When tetragonal CaI₄K₂ (I4/mmm, no. 139) is calculated with DFT (PBEsol), the CBM effective mass is 0.44 m0. When tetragonal ordered Mg₀.₅Zn₀.₅O (I4̄2d, no. 122) (+1.5% biaxial strain in the (001) plane) is calculated with r²SCAN-L, the CBM effective mass is 0.29 m0. We ran DFT-LDA on monoclinic C₂H₆Hg₂O₆S₂ (C2/c, no. 15) (at 6 GPa) and found that its CBM effective mass is 0.70 m0. We ran DFT (PBEsol) on thortveitite-type indium germanate (+4.5% shear strain between [001] and [010]) and found that its CBM effective mass is 0.23 m0.